Calculated properties

Formula, Symmetry, Case, Method, Remark, Result
HfWTi2O8, P-4m2, +3% biaxial strain in the (110) plane, GGA-PBEsol, doubtful, DOS within ~0.4 eV of EF 0.449 states/eV per atom; spin polarization P close to the Fermi level 49.56 %
CoNi2GeSi2, Pm, -1.5% biaxial strain in the (001) plane, GGA-PBEsol, -, DOS within ~0.4 eV of EF 0.280 states/eV per atom; total energy per atom referenced to zero strain 3.513 meV atom⁻¹; mean in-plane normal stress in the tension-positive convention -3.134 GPa
ZrTa6C7, R-3m, +1.5% biaxial strain in the (0001) plane, GGA-PBEsol, -, DOS within ~0.4 eV of EF 0.300 states/eV per atom; total energy per atom referenced to zero strain 9.634 meV atom⁻¹; mean in-plane normal stress in the tension-positive convention 9.034 GPa
W2Nb2S3Se5, Pm, -, optB88-vdW, doubtful, DOS within ~0.4 eV of EF 0.480 states/eV per atom